DFT results

1. short-circuited Mo(110)/Pca2_1-Hf₀.₅Zr₀.₅O₂(001)/Mo(110) heterostructure, 8 cation planes thick, ordered alloy, bcc Mo strained to fit the film, abrupt single-domain model, polarization relative to cubic fluorite, Nb replacing the metal in the top electrode's first plane, P pointing toward the top interface: HSE06 band edges on the r2SCAN+rVV10 line-up (remark: this method missed its lab check) electron barrier (interface that the polarization points away from) 1.98 eV, electron barrier (interface that the polarization points toward) 1.60 eV, hole barrier (interface that the polarization points away from) 3.80 eV, hole barrier (interface that the polarization points toward) 4.17 eV
2. short-circuited Ru(0001)/Pca2_1-ZrO₂(111)/Ru(0001) heterostructure, 6 cation planes thick, hcp Ru strained to fit the film, abrupt single-domain model, polarization counted from cubic fluorite, with 1 O removed for each outermost cation at its top interface, polarized away from the top interface: LDA on r2SCAN+rVV10 geometries (remark: the same calculation in HSE06 missed its lab check) electron barrier (interface that the polarization points away from) 1.14 eV, electron barrier (interface that the polarization points toward) 1.49 eV, hole barrier (interface that the polarization points away from) 2.62 eV, hole barrier (interface that the polarization points toward) 2.27 eV
3. shorted FeCAP made of (001)-oriented Pca21 Hf₀.₅Zr₀.₅O₂ and (100)-oriented, oxygen-terminated IrO₂ electrodes, 8 cation planes thick, ordered alloy, rutile IrO2 strained to fit the film, abrupt single-domain model, polarization counted from cubic fluorite, with 1 O removed for each outermost cation at its top interface, polarized toward the top interface: RPBE on r2SCAN+rVV10 geometries (remark: the same calculation in HSE06 missed its lab check; some inner layers became tetragonal or distorted; an electrode reconstructed) electron barrier (interface that the polarization points away from) 3.21 eV, electron barrier (interface that the polarization points toward) 1.46 eV, hole barrier (interface that the polarization points away from) 0.94 eV, hole barrier (interface that the polarization points toward) 2.70 eV
4. shorted capacitor of wurtzite Al0.67Sc0.33N (0001) on Al(111) and under Ru(0001), 8 cation planes thick, ordered alloy with zigzag chains of the rarer cation, fcc Al and hcp Ru strained to fit the film, abrupt single-domain model, polarized toward the top interface: HSE06 band edges on the r2SCAN+rVV10 line-up (remark: this method missed its lab check; an electrode reconstructed) electron barrier (interface that the polarization points away from) 1.44 eV, electron barrier (interface that the polarization points toward) 2.18 eV, hole barrier (interface that the polarization points away from) 2.92 eV, hole barrier (interface that the polarization points toward) 2.17 eV
5. a shorted capacitor of wurtzite Al0.86Sc0.14N (0001) between WSi2(110) electrodes, 8 cation planes thick, ordered alloy with zigzag chains of the rarer cation, tetragonal WSi2 strained to fit the film, abrupt single-domain model: RPBE on r2SCAN+rVV10 geometries (remark: the same calculation in HSE06 missed its lab check; the electrode is strained by up to 7.7%; an electrode reconstructed) electron barrier (interface that the polarization points away from) 1.48 eV, electron barrier (interface that the polarization points toward) 1.88 eV, hole barrier (interface that the polarization points away from) 2.16 eV, hole barrier (interface that the polarization points toward) 1.76 eV
6. P4mm PbTiO₃(001) slab between two RuO₂-terminated SrRuO₃(001) electrodes held at the same potential, 17 cation planes thick, ending in PbO, cubic perovskite SrRuO3 strained to fit the film, abrupt single-domain model, with La in place of all the outermost cations at its top interface, polarized away from the top interface, reached by spontaneous reversal from the opposite polarity: PBEsol on r2SCAN+rVV10 geometries (remark: the same calculation in HSE06 missed its lab check; sensitive to spin; carriers spilled into the film in r2SCAN+rVV10, so barriers and fields reflect a pinned band edge, not the interface) electron barrier (interface that the polarization points away from) 0.51 eV, electron barrier (interface that the polarization points toward) -0.14 eV, hole barrier (interface that the polarization points away from) 1.16 eV, hole barrier (interface that the polarization points toward) 1.81 eV
7. Pt(001)/P4mm-KNbO₃(001)/Pt(001) junction in short circuit, 16 cation layers, NbO₂-terminated bottom and KO-terminated top, fcc Pt strained to match the film, abrupt interfaces, single domain, polarization up after spontaneous reversal from down: PBEsol with a finer k-mesh on r2SCAN+rVV10 geometries (remark: the same calculation in HSE06 missed its lab check; a band edge is near the Fermi level in r2SCAN+rVV10, so carriers may spill into the film) electron barrier (interface that the polarization points away from) -0.01 eV, electron barrier (interface that the polarization points toward) 0.03 eV, hole barrier (interface that the polarization points away from) 1.57 eV, hole barrier (interface that the polarization points toward) 1.52 eV
8. short-circuited Zr(0001)/Pca2_1-HfO₂(001)/Zr(0001) heterostructure, 8-cation-layer monodomain film, sharp interfaces, hcp Zr electrodes strained to the film lattice, P referenced to cubic fluorite: LDA on r2SCAN+rVV10 geometries (remark: the same calculation in HSE06 missed its lab check; the electrode is strained by up to 7.1%; an electrode reconstructed) electron barrier (interface that the polarization points away from) 0.83 eV, electron barrier (interface that the polarization points toward) 1.08 eV, hole barrier (interface that the polarization points away from) 3.47 eV, hole barrier (interface that the polarization points toward) 3.21 eV
9. short-circuited W(110)/Pca2_1-ZrO₂(001)/W(110) heterostructure, d = 8 cation planes, bcc W electrodes pseudomorphically strained to the film, abrupt single-domain model, fluorite-referenced polarization (cubic reference), per top-interface outermost cation −1/2 O, +1/2 F, polarization facing the top interface: LDA on r2SCAN+rVV10 geometries (remark: the same calculation in HSE06 missed its lab check) electron barrier (interface that the polarization points away from) 1.27 eV, electron barrier (interface that the polarization points toward) 1.22 eV, hole barrier (interface that the polarization points away from) 2.54 eV, hole barrier (interface that the polarization points toward) 2.59 eV
10. short-circuited Ru(0001)/Pca2_1-HfO₂(111)/Ru(0001) heterostructure, 6 cation planes thick, hcp Ru strained to fit the film, abrupt single-domain model, polarization counted from cubic fluorite, with 1/2 N added for each outermost cation at its top interface, polarized away from the top interface: TASK on r2SCAN+rVV10 geometries (remark: the same calculation in HSE06 missed its lab check) electron barrier (interface that the polarization points away from) 3.03 eV, electron barrier (interface that the polarization points toward) 2.83 eV, hole barrier (interface that the polarization points away from) 2.77 eV, hole barrier (interface that the polarization points toward) 2.98 eV
11. Pca21 HfO₂(001) capacitor with LaO-terminated LaNiO₃(001) electrodes under short-circuit boundary conditions, 8-cation-plane film, cubic perovskite LaNiO₃ lattice-matched to the film, atomically abrupt single-domain model, cubic fluorite (Fm-3m) reference for P: r2SCAN+rVV10 (remark: the same calculation in HSE06 missed its lab check; the electrode is strained by up to 6.6%; an electrode reconstructed) electron barrier (interface that the polarization points away from) 3.29 eV, electron barrier (interface that the polarization points toward) 2.95 eV, hole barrier (interface that the polarization points away from) 1.63 eV, hole barrier (interface that the polarization points toward) 1.98 eV
12. metal–insulator–metal stack (P42/nmc Hf₀.₅Zr₀.₅O₂ (100) film, TaN (111) electrodes with Ta termination, short-circuited), 8 cation planes thick, ordered alloy, clamped to the polar phase's lattice, pseudocubic indices, fourfold axis in the plane along the polar phase's long axis, rock-salt TaN strained to fit the film, abrupt single-domain model: PBEsol on r2SCAN+rVV10 geometries (remark: the same calculation in HSE06 missed its lab check; some inner layers became distorted; an electrode reconstructed; rough, as the potential in the film isn't linear) electron barrier (mean of both interfaces) 0.39 eV, hole barrier (mean of both interfaces) 3.73 eV